Simulation summary

[scalar-relativistic CCSD(T)] isolated system of one neutral aluminum atom and one neutral iron atom, lowest state identified, atoms colliding head-on, vs. initial relative kinetic energy (remark: not checked against measurements): minimum internuclear distance at a collision energy of 10 eV = 1.400 Å, minimum internuclear distance at a collision energy of 100 eV = 0.885 Å, minimum internuclear distance at a collision energy of 300 eV = 0.659 Å, minimum internuclear distance at a collision energy of 1000 eV = 0.4382 Å, minimum internuclear distance at a collision energy of 3000 eV = 0.2897 Å
[scalar-relativistic LDA] an isolated pair of neutral B and Rb atoms, lowest electronic state found, head-on collision, by centre-of-mass energy (remark: not checked against measurements): minimum internuclear distance at a collision energy of 1000 eV = 0.368 Å, minimum internuclear distance at a collision energy of 3000 eV = 0.2208 Å